Calculated properties

r2SCAN run on BSc3Sn4 (P2221) finished: volume = 21.1 Å³ per atom
r2SCAN run on Be2Co2Sm (I4/mmm) (remark: 4f moments left out) finished: net magnetic moment μ = 0.00 μB/atom
r2SCAN run on Co2RhSi (Cmcm) finished: largest site-resolved magnetic moment = 1.69 μB, μ_0M = 0.00 T, magnitude of the spin polarization at the Fermi level = 0.00 %, FM stabilisation energy against the most favourable competing order = -17 meV per magnetic atom
r2SCANh run on FeMoO3 (C2/m) finished: largest site-resolved magnetic moment = 3.62 μB, μ_0M = 0.00 T
r2SCAN run on AlHfO6V (Pna21) finished: density = 6.65 g/cm³, energy relative to competing phases = 28 meV atom⁻¹, cohesive energy of the solid = 6.66 eV/atom
HSE06 run on AsInN4Zn2 (Pc) finished: calculated E_gap = 2.30 eV
r2SCAN+rVV10 run on Hf6AlP2 (Fddd) finished: net magnetic moment μ = 0.00 μB/atom
r2SCAN run on Li5VP3 (Imm2) finished: volume = 16.3 Å³ per atom
r2SCAN+rVV10 run on CuSc2O3(TeO3) (P21/c) finished: net magnetic moment μ = 0.00 μB/atom
r2SCAN run on CaCs3InSn3 (Pnma) finished: volume = 49.7 Å³ per atom
r2SCAN run on Be2O5Zn3 (P21/c) finished: density = 4.97 g/cm³, energy relative to competing phases = 62 meV atom⁻¹, cohesive energy of the solid = 4.73 eV/atom
r2SCAN run on CuRu (P2/m), NSP calculation finished: density = 10.84 g/cm³, cohesive energy of the solid = 5.04 eV/atom, total density of states (TDOS) at E_F = 0.61 per eV per atom